DFT results

According to HSE06, an O vacancy with added F near the HfO$_2$/GaN(0001) interface (interface 1, GaN (0001) (Ga face)/amorphous HfO$_2$, d = 0.8 Å into the HfO$_2$) (remark: one site in one model; shallow levels aren't counted; includes a wider rearrangement of the stack) has a stable charge state across the GaN band gap of 1 e.
According to HSE06, a Mg_Ga substituent at a Ga dangling-bond site with three N back-bonds near the SiO$_2$/polar-GaN interfaces (0.6 Å deep in GaN, interface 1, Ga-face (0001) GaN/SiO$_2$) (remark: one site in one model; shallow levels aren't counted) has a stable charge state across the GaN band gap of 0.00 e.
At the r2SCAN level, a V_N–F pair near the Si$_3$N$_4$/GaN heterointerface on the polar faces (interface 1, GaN (0001) (Ga face)/amorphous Si$_3$N$_4$, d = 5.1 Å into the Si$_3$N$_4$) (remark: one site in one model; shallow levels aren't counted) shows a stable charge state across the GaN band gap of 2 e.
According to HSE06, an N dangling bond (backed by three Ga) with added OH near the interface of Al2O3 on GaN(0001) (1.3 Å deep in GaN, interface 2, N-face (000$\bar{1}$) GaN/Al$_2$O$_3$) (remark: one site in one model; shallow levels aren't counted; a lower structure may be missing; its depth differs with its charge) has a stable charge state across the GaN band gap of 0.00 e.